Computed values

DFT-r2SCAN run on monoclinic HfO2 [#14], substitutional tungsten on the hafnium site, spin state with total moment 0 μB for defect charge +2 and 1 μB for defect charge +1 (remark: such values missed their lab check) finished: PL band width W(0 K) for electron capture by the +2 state = 0.53 eV
r2SCAN+rVV10//rev-vdW-DF2 run on reaction Cu(dmap)2* + O* → Cu(CH3N(CH3)CH2C(CH3)O)(dmap)* + OH* on Cu(111), dmap: 1-dimethylamino-2-propoxide (remark: the same calculation in rev-vdW-DF2 missed its lab check) finished: E_act vs. separately adsorbed reactants = 0.98 eV